First-principles data

1. an isolated pair of neutral He and Ti atoms, lowest electronic state found, head-on collision, by centre-of-mass energy: scalar-relativistic MP2 (remark: not checked against measurements) minimum interatomic separation R_min in a collision at 1 eV 1.793 Å, minimum interatomic separation R_min in a collision at 3 eV 1.374 Å, minimum interatomic separation R_min in a collision at 10 eV 1.079 Å, minimum interatomic separation R_min in a collision at 30 eV 0.815 Å, minimum interatomic separation R_min in a collision at 100 eV 0.547 Å, minimum interatomic separation R_min in a collision at 300 eV 0.3667 Å
2. pair of neutral P and In atoms in vacuum, head-on impact, CM-frame energies, lowest electronic state obtained: scalar-relativistic CCSD(T) (remark: not checked against measurements) minimum interatomic separation R_min in a collision at 1 eV 1.890 Å, minimum interatomic separation R_min in a collision at 3 eV 1.762 Å, minimum interatomic separation R_min in a collision at 10 eV 1.554 Å, minimum interatomic separation R_min in a collision at 30 eV 1.307 Å, minimum interatomic separation R_min in a collision at 100 eV 1.024 Å, minimum interatomic separation R_min in a collision at 300 eV 0.796 Å
3. pair of neutral H and V atoms in vacuum, head-on impact, CM-frame energies, lowest electronic state obtained: scalar-relativistic PBE0 (remark: not checked against measurements) minimum interatomic separation R_min in a collision at 1 eV 1.119 Å, minimum interatomic separation R_min in a collision at 3 eV 1.028 Å, minimum interatomic separation R_min in a collision at 10 eV 0.848 Å, minimum interatomic separation R_min in a collision at 30 eV 0.640 Å, minimum interatomic separation R_min in a collision at 100 eV 0.4354 Å, minimum interatomic separation R_min in a collision at 300 eV 0.2803 Å
4. pair of neutral K and Mn atoms in vacuum, head-on impact, CM-frame energies, lowest electronic state obtained: scalar-relativistic LDA (remark: not checked against measurements) minimum interatomic separation R_min in a collision at 1 eV 2.031 Å, minimum interatomic separation R_min in a collision at 3 eV 1.738 Å, minimum interatomic separation R_min in a collision at 10 eV 1.436 Å, minimum interatomic separation R_min in a collision at 30 eV 1.189 Å, minimum interatomic separation R_min in a collision at 100 eV 0.909 Å, minimum interatomic separation R_min in a collision at 300 eV 0.694 Å
5. pair of neutral Si and Sr atoms in vacuum, head-on impact, CM-frame energies, lowest electronic state obtained: scalar-relativistic LDA (remark: not checked against measurements) minimum interatomic separation R_min in a collision at 1000 eV 0.513 Å, minimum interatomic separation R_min in a collision at 3000 eV 0.3372 Å
6. pair of neutral Se and Pt atoms in vacuum, head-on impact, CM-frame energies, lowest electronic state obtained: scalar-relativistic CCSD(T) (remark: not checked against measurements) minimum interatomic separation R_min in a collision at 300 eV 0.928 Å, minimum interatomic separation R_min in a collision at 1000 eV 0.686 Å, minimum interatomic separation R_min in a collision at 3000 eV 0.507 Å
7. an isolated pair of neutral V and Hf atoms, lowest electronic state found, head-on collision, by centre-of-mass energy: scalar-relativistic MP2 (remark: not checked against measurements) minimum interatomic separation R_min in a collision at 300 eV 0.828 Å, minimum interatomic separation R_min in a collision at 1000 eV 0.618 Å, minimum interatomic separation R_min in a collision at 3000 eV 0.4449 Å
8. pair of neutral V and Os atoms in vacuum, head-on impact, CM-frame energies, lowest electronic state obtained: scalar-relativistic MP2 (remark: not checked against measurements; lacks spin-orbit coupling, which matters here; far from CCSD(T), as second order isn't enough) minimum interatomic separation R_min in a collision at 1 eV 1.423 Å, minimum interatomic separation R_min in a collision at 3 eV 1.403 Å, minimum interatomic separation R_min in a collision at 10 eV 1.338 Å, minimum interatomic separation R_min in a collision at 30 eV 1.223 Å
9. pair of neutral Mo and Cd atoms in vacuum, head-on impact, CM-frame energies, lowest electronic state obtained: scalar-relativistic PBE0 (remark: not checked against measurements) minimum interatomic separation R_min in a collision at 1 eV 2.308 Å, minimum interatomic separation R_min in a collision at 3 eV 2.095 Å, minimum interatomic separation R_min in a collision at 10 eV 1.802 Å, minimum interatomic separation R_min in a collision at 30 eV 1.504 Å, minimum interatomic separation R_min in a collision at 100 eV 1.185 Å, minimum interatomic separation R_min in a collision at 300 eV 0.930 Å
10. pair of neutral Zr and Tc atoms in vacuum, head-on impact, CM-frame energies, lowest electronic state obtained: scalar-relativistic LDA (remark: not checked against measurements) minimum interatomic separation R_min in a collision at 1000 eV 0.664 Å, minimum interatomic separation R_min in a collision at 3000 eV 0.4721 Å
11. pair of neutral Li and Y atoms in vacuum, head-on impact, CM-frame energies, lowest electronic state obtained: scalar-relativistic Hartree-Fock (remark: not checked against measurements) minimum interatomic separation R_min in a collision at 1 eV 2.064 Å, minimum interatomic separation R_min in a collision at 3 eV 1.707 Å, minimum interatomic separation R_min in a collision at 10 eV 1.331 Å, minimum interatomic separation R_min in a collision at 30 eV 1.038 Å, minimum interatomic separation R_min in a collision at 100 eV 0.729 Å, minimum interatomic separation R_min in a collision at 300 eV 0.502 Å
12. pair of neutral Ni and Mo atoms in vacuum, head-on impact, CM-frame energies, lowest electronic state obtained: scalar-relativistic PBE0 (remark: not checked against measurements) minimum interatomic separation R_min in a collision at 1000 eV 0.602 Å, minimum interatomic separation R_min in a collision at 3000 eV 0.424 Å